When MgNiO2 [I41/amd] is calculated with Boltzmann equation in r2SCAN+U, the relative contribution of phonon coherences to the lattice thermal conductivity at room temperature (BTE, r2SCAN+U) is 1.28 % and the mean relative phonon linewidth at room temperature (BTE, r2SCAN+U) is 1.02 %.
We ran Boltzmann equation in r2SCAN+U on BiMnGaO5 [#2] and found that its relative contribution of phonon coherences to the lattice thermal conductivity at room temperature (BTE, r2SCAN+U) is 11.67 % and its mean fractional phonon linewidth ⟨Γ/ω⟩ at room temperature from r²SCAN+U is 2.6 %.
When Y2Cu2O5 [#62] is calculated with Boltzmann equation in r2SCAN+U, the relative contribution of phonon coherences to the lattice thermal conductivity at room temperature (BTE, r2SCAN+U) is 6.91 % and the mean relative phonon linewidth at room temperature (BTE, r2SCAN+U) is 2.42 %.
When Sr3CaMn2O8 [P4mm] is calculated with Boltzmann equation in r2SCAN+U, the relative contribution of phonon coherences to the lattice thermal conductivity at room temperature (BTE, r2SCAN+U) is 12.28 % and the mean relative phonon linewidth at room temperature (BTE, r2SCAN+U) is 5.00 %.
We ran Boltzmann equation in r2SCAN+U on Mg2FeGaAl2O8 [P2221] and found that its relative contribution of phonon coherences to the lattice thermal conductivity at room temperature (BTE, r2SCAN+U) is 3.67 % and its mean relative phonon linewidth at room temperature (BTE, r2SCAN+U) is 1.14 %.
We ran Boltzmann equation in r2SCAN+U on Cu2CdO4 [I41/a] and found that its relative contribution of phonon coherences to the lattice thermal conductivity at room temperature (BTE, r2SCAN+U) is 3.93 %, its κ_L,max/κ_L,min at room temperature from the r²SCAN+U phonon BTE is 1.26, its lattice thermal conductivity along the least conductive direction at room temperature (BTE, r2SCAN+U) is 8.50 W/mK, its mean relative phonon linewidth at room temperature (BTE, r2SCAN+U) is 1.48 % and its average κ_lat (r2SCAN+U, 300 K) is 9.20 W/mK.
We ran Boltzmann equation in r2SCAN+U on HP-(VO)2P2O7 and found that its relative contribution of phonon coherences to the lattice thermal conductivity at room temperature (BTE, r2SCAN+U) is 8.29 % and its mean relative phonon linewidth at room temperature (BTE, r2SCAN+U) is 1.68 %.
We ran Boltzmann equation in r2SCAN+U on MgNiMnF6 [#14] and found that its relative contribution of phonon coherences to the lattice thermal conductivity at room temperature (BTE, r2SCAN+U) is 12.77 % and its mean relative phonon linewidth at room temperature (BTE, r2SCAN+U) is 1.86 %.
When Cu2NiO3 [#59] is calculated with Boltzmann equation in r2SCAN+U, the relative contribution of phonon coherences to the lattice thermal conductivity at room temperature (BTE, r2SCAN+U) is 1.78 % and the mean relative phonon linewidth at room temperature (BTE, r2SCAN+U) is 1.53 %.
We ran Boltzmann equation in r2SCAN+U+rVV10 on BeCo2O4 [Pnma] and found that its relative contribution of phonon coherences to the lattice thermal conductivity at room temperature (BTE, r2SCAN+U) is 0.00 % and its mean relative phonon linewidth at room temperature (BTE, r2SCAN+U) is 0.20 %.
When WSi2O6 [C2/c] is calculated with Boltzmann equation in r2SCAN+U, the relative contribution of phonon coherences to the lattice thermal conductivity at room temperature (BTE, r2SCAN+U) is 6.76 % and the mean relative phonon linewidth at room temperature (BTE, r2SCAN+U) is 1.76 %.
We ran Boltzmann equation in r2SCAN+U on Ni3O4 [#65] and found that its relative contribution of phonon coherences to the lattice thermal conductivity at room temperature (BTE, r2SCAN+U) is 1.06 % and its mean relative phonon linewidth at room temperature (BTE, r2SCAN+U) is 1.07 %.
We ran Boltzmann equation in r2SCAN+U on Pt2TiO6 [#60] and found that its relative contribution of phonon coherences to the lattice thermal conductivity at room temperature (BTE, r2SCAN+U) is 1.87 %, its κ_L,max/κ_L,min at room temperature from the r²SCAN+U phonon BTE is 1.59, its lattice thermal conductivity along the least conductive direction at room temperature (BTE, r2SCAN+U) is 20.14 W/mK, its mean relative phonon linewidth at room temperature (BTE, r2SCAN+U) is 0.66 % and its κ_l,avg (300 K, phonon BTE, r2SCAN+U) is 26.63 W/mK.
We ran Boltzmann equation in r2SCAN+U on Sr5Cu2O8 [#139] and found that its relative contribution of phonon coherences to the lattice thermal conductivity at room temperature (BTE, r2SCAN+U) is 9.13 %, its κ_L,max/κ_L,min at room temperature from the r²SCAN+U phonon BTE is 1.20, its lattice thermal conductivity along the least conductive direction at room temperature (BTE, r2SCAN+U) is 4.52 W/mK, its mean relative phonon linewidth at room temperature (BTE, r2SCAN+U) is 2.45 % and its κ_l,avg (300 K, phonon BTE, r2SCAN+U) is 4.81 W/mK.
When La3CuO6 [P2/m] is calculated with Boltzmann equation in r2SCAN+U, the relative contribution of phonon coherences to the lattice thermal conductivity at room temperature (BTE, r2SCAN+U) is 5.35 %, the κ_L,max/κ_L,min at room temperature from the r²SCAN+U phonon BTE is 1.22, the lattice thermal conductivity along the least conductive direction at room temperature (BTE, r2SCAN+U) is 5.28 W/mK, the mean relative phonon linewidth at room temperature (BTE, r2SCAN+U) is 2.17 % and the κ_l,avg (300 K, phonon BTE, r2SCAN+U) is 5.99 W/mK.
When Y5Mo2O12 [#5] is calculated with Boltzmann equation in r2SCAN+U, the relative contribution of phonon coherences to the lattice thermal conductivity at room temperature (BTE, r2SCAN+U) is 37.00 % and the mean relative phonon linewidth at room temperature (BTE, r2SCAN+U) is 7.40 %.
When MgMnO3 [R-3] is calculated with Boltzmann equation in r2SCAN+U, the relative contribution of phonon coherences to the lattice thermal conductivity at room temperature (BTE, r2SCAN+U) is 1.37 % and the mean relative phonon linewidth at room temperature (BTE, r2SCAN+U) is 0.78 %.
We ran Boltzmann equation in r2SCAN+U on LiNiCr(PO4)2 [#31] and found that its relative contribution of phonon coherences to the lattice thermal conductivity at room temperature (BTE, r2SCAN+U) is 4.48 % and its mean relative phonon linewidth at room temperature (BTE, r2SCAN+U) is 1.71 %.
When BiNiO3 [P-1] is calculated with Boltzmann equation in r2SCAN+U, the relative contribution of phonon coherences to the lattice thermal conductivity at room temperature (BTE, r2SCAN+U) is 12.27 % and the mean relative phonon linewidth at room temperature (BTE, r2SCAN+U) is 2.79 %.
When Lu3BiMo2O12 [#3] is calculated with Boltzmann equation in r2SCAN+U, the relative contribution of phonon coherences to the lattice thermal conductivity at room temperature (BTE, r2SCAN+U) is 35.81 %, the κ_L,max/κ_L,min at room temperature from the r²SCAN+U phonon BTE is 1.23, the lattice thermal conductivity along the least conductive direction at room temperature (BTE, r2SCAN+U) is 1.49 W/mK, the mean fractional phonon linewidth ⟨Γ/ω⟩ at room temperature from r²SCAN+U is 3.7 % and the average κ_lat (r2SCAN+U, 300 K) is 1.71 W/mK.
We ran Boltzmann equation in r2SCAN+U on GeVO4 [#109] and found that its relative contribution of phonon coherences to the lattice thermal conductivity at room temperature (BTE, r2SCAN+U) is 3.00 % and its mean relative phonon linewidth at room temperature (BTE, r2SCAN+U) is 1.50 %.
When Ca2W3O8 [#8] is calculated with Boltzmann equation in r2SCAN+U, the relative contribution of phonon coherences to the lattice thermal conductivity at room temperature (BTE, r2SCAN+U) is 1.89 %, the κ_L,max/κ_L,min at room temperature from the r²SCAN+U phonon BTE is 1.86, the lattice thermal conductivity along the least conductive direction at room temperature (BTE, r2SCAN+U) is 7.25 W/mK, the mean relative phonon linewidth at room temperature (BTE, r2SCAN+U) is 1.11 % and the κ_l,avg (300 K, phonon BTE, r2SCAN+U) is 10.63 W/mK.
When Na3AgCu4O8 [#25] is calculated with Boltzmann equation in r2SCAN+U, the relative contribution of phonon coherences to the lattice thermal conductivity at room temperature (BTE, r2SCAN+U) is 18.00 %, the lattice thermal conductivity anisotropy κ_max/κ_min at room temperature (r2SCAN+U) is 5.4, the lowest directional κ_L at room temperature (r²SCAN+U) is 1.38 W/mK, the mean fractional phonon linewidth ⟨Γ/ω⟩ at room temperature from r²SCAN+U is 4.2 % and the κ_l,avg (300 K, phonon BTE, r2SCAN+U) is 3.52 W/mK.
When NiB4O7 [Ama2] is calculated with Boltzmann equation in r2SCAN+U, the relative contribution of phonon coherences to the lattice thermal conductivity at room temperature (BTE, r2SCAN+U) is 2.52 % and the mean relative phonon linewidth at room temperature (BTE, r2SCAN+U) is 0.72 %.
We ran Boltzmann equation in r2SCAN+U on KNi2CoO6 [C2/c] and found that its relative contribution of phonon coherences to the lattice thermal conductivity at room temperature (BTE, r2SCAN+U) is 3.29 %, its lattice thermal conductivity anisotropy κ_max/κ_min at room temperature (r2SCAN+U) is 27.8, its lowest directional κ_L at room temperature (r²SCAN+U) is 2.05 W/mK, its mean fractional phonon linewidth ⟨Γ/ω⟩ at room temperature from r²SCAN+U is 0.6 % and its κ_l,avg (300 K, phonon BTE, r2SCAN+U) is 36.67 W/mK.